Calculated properties

IrAl (Pm-3m, cubic), interstitial sulfur, ground-state configuration, S adjacent to 2 Al and 3 Ir | DFT-r2SCAN (remark: the real crystal is probably full of vacancies, unlike this ideal one) | S vibrational energy ħω (lowest of three modes, frozen host lattice) 30 meV | S LVM energy (middle of 3 modes, fixed host) 60 meV | highest vibrational mode energy ħω of S (host atoms fixed) 68 meV
CoAl (cobalt monoaluminide) (Pm-3m, cubic), interstitial sulfur, ground-state configuration, S adjacent to 4 Co and 2 Al | DFT-r2SCAN (remark: run without spin, though r2SCAN would give the crystal moments) | S vibrational energy ħω (lowest of three modes, frozen host lattice) 44 meV | S LVM energy (middle of 3 modes, fixed host) 59 meV | highest vibrational mode energy ħω of S (host atoms fixed) 65 meV
RuAl (Pm-3m), S migration by the interstitial mechanism, at the highest saddle for diffusion in three dimensions, S next to 4 Ru and 3 Al, host Ru displaced off the lattice sites | DFT-r2SCAN | lower vibrational energy ħω of S perpendicular to the migration path (host atoms fixed) 45 meV | energy ħω of the higher of the two S modes transverse to the diffusion path (frozen lattice) 69 meV